Computed values

PET-OMAD-S (machine-learned potential) run on zinc silicon nitride (P-6m2) (remark: doubtful: it includes the strain energy of another functional's geometry) finished: enthalpy of formation = 0.36 eV atom⁻¹
r2SCAN+D3(BJ) run on GaInS2 (R3m) (remark: doubtful: it includes the strain energy of another functional's geometry) finished: enthalpy of formation = -0.77 eV atom⁻¹
PET-MAD-S 1.6 (machine-learned potential) run on Ge2ScGaTe5 (P3m1) (remark: doubtful: it includes the strain energy of another functional's geometry) finished: enthalpy of formation = -0.47 eV atom⁻¹
DFT-r2SCAN run on PbP (P4/mmm) finished: enthalpy of formation = 0.60 eV atom⁻¹
DFT-PBE run on ZnCd2MgS4 (I-4) finished: enthalpy of formation = -0.87 eV atom⁻¹
DFT-PBE run on Co7Sc6Mg16 (Fm-3m) finished: enthalpy of formation = 0.05 eV atom⁻¹
DFT-PBEsol run on Co3NiSiSn (P3m1) finished: enthalpy of formation = -0.17 eV atom⁻¹
DFT-r2SCAN run on WNbO4 (Cmmm) (remark: doubtful: it includes the strain energy of another functional's geometry) finished: enthalpy of formation = -2.30 eV atom⁻¹
PET-OMat-S (machine-learned potential) run on lithium thiophosphate (Pmn21) finished: enthalpy of formation = -0.96 eV atom⁻¹
DFT (LDA) run on NbMnLiO4 (Imma) (remark: not the ground state) finished: enthalpy of formation = -2.38 eV atom⁻¹
DFT-PBEsol run on K2SiO3 (Cmc21) finished: enthalpy of formation = -2.39 eV atom⁻¹; vs observed: K2SiO3 (orthorhombic): formation enthalpy -1542 kJ/mol
DFT-PBEsol run on PbBi2Te4 (I-4m2) finished: enthalpy of formation = -0.11 eV atom⁻¹; vs observed: PbBi2Te4 (R-3m): formation enthalpy -150 kJ/mol, or -0.222 eV/atom